According to PBEsol, NiNa₃O₂ [No. 136] (magnetic moments reversed on every other (001) plane) has a volumetric mass density of 2.888 g/cm³ and a mean nearest-neighbor separation of 2.052 Å.

According to PBEsol, beta-Ge₃N₄ [No. 176] (+3% (11-20) biaxial strain) has a hole eff. mass (directional harmonic avg.) of 1.433 m_0, an energy relative to the unstrained structure of 22.30 meV atom⁻¹ and an average of the two in-plane principal stresses (tension taken as positive) of 9.489 GPa.

According to PBEsol, Sr2TaO4 [I4/mmm] has a lowest Γ-point phonon frequency excluding acoustic modes (imaginary reported as negative) of 88.96 cm⁻¹.

According to PET-OMAD-S (machine-learned potential), VPO₅ [No. 129] (input structure in space group P4/nmm) has a second-order elastic constant C44 of 13.79 GPa, a Poisson's ratio (Voigt–Reuss–Hill average) of 0.242, a longitudinal wave velocity of the polycrystalline aggregate of 5.371 km s⁻¹, a v_t (polycrystal) of 3.134 km s⁻¹ and a Debye temperature Θ_D from the average sound velocity of 452.8 K.

According to r2SCAN, TiCdSO₆ [No. 163] has a volume of 10.8 Å3/atom.

According to r2SCAN, CuInSn2O6 [R3] (-3% uniaxial strain along [0001]) has a mean density of states in a window of roughly ±0.2 eV centred on E_F of 0.758 states/eV per atom, an energy relative to the unstrained structure of 4.609 meV atom⁻¹ and a σ_uniaxial (tensile > 0) of -3.628 GPa.

At the r2SCAN+D3(BJ) level, PtVS₂Te₂ [No. 10] shows a mean density of states in a window of roughly ±0.2 eV centred on E_F of 0.388 states/eV per atom, a spin polarisation near the Fermi level of 45.04 % and a largest local magnetic moment (spin contribution) of 1.669 μB.

At the MS0 level, Ir₄Mg₂SrSi₄ [No. 121] shows a volume of 17.8 Å3/atom.

At the r2SCAN level, Ti5Ga [Cmmm] (on the lattice of Ti5Sn) shows a mean density of states in a window of roughly ±0.2 eV centred on E_F of 1.308 states/eV per atom, a G_H of 27.42 GPa, a Hill Young's modulus E_H of 74.43 GPa, a Poisson's ratio (Voigt–Reuss–Hill average) of 0.357, a longitudinal wave velocity of the polycrystalline aggregate of 5.066 km s⁻¹ and a v_t (polycrystal) of 2.388 km s⁻¹.

According to HLE17, BiSc₄Se₃ [No. 47] (+2.4% [010] uniaxial strain, lateral dimensions fixed) has a mean density of states in a window of roughly ±0.2 eV centred on E_F of 0.743 states/eV per atom.

At the PBEsol level, KCsH₂I₄ [No. 97] shows a Debye temperature Θ_D from the average sound velocity of 97.89 K.

At the vdW-DF2 level, KSeO₄ [No. 2] (under uniaxial strain of +0.75% in the [100] direction) shows a computed direct band gap of 3.403 eV.